First-principles data

According to r²SCAN+D3(BJ), Pt3SnHfSe10 [P3m1, trigonal] (at 1.5 gigapascals) has a lattice parameter along the a axis of 3.737 Å, a crystallographic density Dx of 8.438 g/cm^3, a mean nearest-neighbor separation of 2.574 Å and a mean distance between the hafnium site and the 6 closest atoms of 2.661 Å.
When SiO2 (P3221) is measured, a = 4.9, c = 5.4 Å (quartz, single crystal) and the density is 2.65 g/cm³ (β-quartz (low-temperature form, trigonal), 293 K). According to r²SCAN, α-quartz SiO2 [P3221] has a lattice parameter along the a axis of 4.921 Å, a unit-cell edge length c of 5.417 Å, a crystallographic density Dx of 2.635 g/cm^3, a mean nearest-neighbor separation of 1.612 Å, a d_min(O–first shell) of 1.612 Å and a distance from oxygen to the furthest atom in its first coordination sphere of 1.616 Å.